Calculations on Sc6MgAl (No. 123) with r²SCAN yield a R(450 nm) of 41 %, a R(550 nm) of 51 %, a R(633 nm) of 59 % and a R(650 nm) of 59 %.

Calculations on Y3Sc3CuTe2 (No. 189) with r²SCAN yield a R(450 nm) of 39 %, a R(550 nm) of 47 %, a R(633 nm) of 47 % and a R(650 nm) of 48 %.

Calculations on PdGa6 (No. 63) with r²SCAN yield a R(450 nm) of 75 %, a R(550 nm) of 76 %, a R(633 nm) of 77 % and a R(650 nm) of 77 %.

With r²SCAN, we obtain for ThPb3 (No. 221) a R(450 nm) of 68 %, a R(550 nm) of 65 %, a R(633 nm) of 69 % and a R(650 nm) of 69 %.

With r²SCAN, we obtain for Y2Pd3ZnGa4 (No. 115) a R(450 nm) of 44 %, a R(550 nm) of 60 %, a R(633 nm) of 68 % and a R(650 nm) of 70 %.

With r²SCAN, we obtain for LaGe3 (No. 166) a R(450 nm) of 60 %, a R(550 nm) of 61 %, a R(633 nm) of 62 % and a R(650 nm) of 62 %.

Calculations on YCu2Au4 (No. 139) with r²SCAN yield a R(450 nm) of 53 %, a R(550 nm) of 60 %, a R(633 nm) of 66 % and a R(650 nm) of 68 %.

With r²SCAN, we obtain for YSc2SiC (No. 123) a R(450 nm) of 41 %, a R(550 nm) of 43 %, a R(633 nm) of 45 % and a R(650 nm) of 44 %.